compound & symmetry & method & result \\
\hline
Pd2GeO6 & Pnnm & r²SCAN & electron density-of-states effective mass 2.5 m_e; Nc at 300 K 1e+20 per cm³; gap to the next-higher conduction band 0.69 eV; hole mass 2.7 m_e; m*_DOS,h 6.3 m_e; valence-band effective DOS at 300 K 3.9e+20 per cm³ \\
FeTh2Se5 & C2/c & r²SCAN & electron density-of-states effective mass 7.5 m_e; Nc at 300 K 5.2e+20 per cm³; spacing of the two lowest conduction bands in the spin channel of the CBM 0.02 eV; hole mass 3.9 m_e; m*_DOS,h 6.5 m_e; valence-band effective DOS at 300 K 4.1e+20 per cm³ \\
Rb2Si4O9 & P63/m & r²SCAN & electron density-of-states effective mass 0.44 m_e; Nc at 300 K 7.3e+18 per cm³; gap to the next-higher conduction band 1.93 eV; hole mass 2.7 m_e; m*_DOS,h 5.9 m_e; valence-band effective DOS at 300 K 3.6e+20 per cm³ \\
C10H20N4O4S & P-1 & r2SCAN+rVV10 & electron density-of-states effective mass 10 m_e; Nc at 300 K 7.9e+20 per cm³; gap to the next-higher conduction band 0.03 eV; hole mass 8.3 m_e; m*_DOS,h 6.8 m_e; valence-band effective DOS at 300 K 4.5e+20 per cm³ \\
RbCeGeS4 & P21/m & r2SCAN+rVV10 & electron density-of-states effective mass 28 m_e; Nc at 300 K 3.7e+21 per cm³; spacing of the two lowest conduction bands in the spin channel of the CBM 0.01 eV; m*_DOS,h 23 m_e; valence-band effective DOS at 300 K 2.8e+21 per cm³; energy separation to the next valence band of the same spin 0.02 eV \\
C16H14BrNO2S2 & P-1 & r2SCAN+rVV10 & electron density-of-states effective mass 6.8 m_e; Nc at 300 K 4.5e+20 per cm³; gap to the next-higher conduction band 0.04 eV; hole mass 7.0 m_e; m*_DOS,h 5.4 m_e; valence-band effective DOS at 300 K 3.1e+20 per cm³ \\
Y2Zr2S7 & Imm2 & r²SCAN & electron density-of-states effective mass 0.84 m_e; Nc at 300 K 1.9e+19 per cm³; gap to the next-higher conduction band 1.04 eV; hole mass 0.58 m_e; m*_DOS,h 0.80 m_e; valence-band effective DOS at 300 K 1.8e+19 per cm³ \\
YBO3 & Cmcm & r²SCAN & electron density-of-states effective mass 0.98 m_e; Nc at 300 K 2.5e+19 per cm³; gap to the next-higher conduction band 0.88 eV; hole mass 2.9 m_e; m*_DOS,h 5.7 m_e; valence-band effective DOS at 300 K 3.4e+20 per cm³ \\
K2MgO2 & Ibam & r²SCAN & electron density-of-states effective mass 0.41 m_e; Nc at 300 K 6.5e+18 per cm³; gap to the next-higher conduction band 2.89 eV; hole mass 2.7 m_e; m*_DOS,h 2.8 m_e; valence-band effective DOS at 300 K 1.2e+20 per cm³ \\
BiGaF6 & R-3 & r²SCAN & electron density-of-states effective mass 0.81 m_e; Nc at 300 K 1.8e+19 per cm³; gap to the next-higher conduction band 1.63 eV; hole mass 2.8 m_e; m*_DOS,h 7.3 m_e; valence-band effective DOS at 300 K 5e+20 per cm³ \\
Cr2Si2O7 & C2/m & r2SCAN+U & electron density-of-states effective mass 4.0 m_e; Nc at 300 K 2e+20 per cm³; spacing of the two lowest conduction bands in the spin channel of the CBM 0.11 eV; hole mass 5.5 m_e; m*_DOS,h 9.7 m_e; valence-band effective DOS at 300 K 7.6e+20 per cm³ \\
Rb2NaAlSb2 & Ibam & r2SCAN+rVV10 & electron density-of-states effective mass 0.97 m_e; Nc at 300 K 2.4e+19 per cm³; gap to the next-higher conduction band 0.90 eV; hole mass 1.7 m_e; m*_DOS,h 3.6 m_e; valence-band effective DOS at 300 K 1.7e+20 per cm³ \\
Rb2BrF7 & C2/c & r²SCAN & electron density-of-states effective mass 15 m_e; Nc at 300 K 1.5e+21 per cm³; gap to the next-higher conduction band 0.00 eV; hole mass 36 m_e; m*_DOS,h 23 m_e; valence-band effective DOS at 300 K 2.8e+21 per cm³ \\
AgBrCl6 & P-1 & r2SCAN+rVV10 & electron density-of-states effective mass 1.3 m_e; Nc at 300 K 3.6e+19 per cm³; gap to the next-higher conduction band 0.88 eV; hole mass 2.5 m_e; m*_DOS,h 5.4 m_e; valence-band effective DOS at 300 K 3.1e+20 per cm³ \\
C10H10Br4I2N2O2U & P-1 & r2SCAN+rVV10 & electron density-of-states effective mass 28 m_e; Nc at 300 K 3.7e+21 per cm³; gap to the next-higher conduction band 0.10 eV; hole mass 12 m_e; m*_DOS,h 11 m_e; valence-band effective DOS at 300 K 8.9e+20 per cm³ \\
CsLaCuCl5 & C2/c & r2SCAN+rVV10 & electron density-of-states effective mass 41 m_e; Nc at 300 K 6.7e+21 per cm³; gap to the next-higher conduction band 0.00 eV; hole mass 18 m_e; m*_DOS,h 19 m_e; valence-band effective DOS at 300 K 2.1e+21 per cm³ \\